Calculated properties

## an isolated pair of neutral B and Ne atoms, lowest electronic state found, head-on collision, by centre-of-mass energy
scalar-relativistic MP2 results
remark: not checked against measurements
minimum approach distance at an energy of 1000 eV: 0.2221 angstrom
minimum approach distance at an energy of 3000 eV: 0.1202 angstrom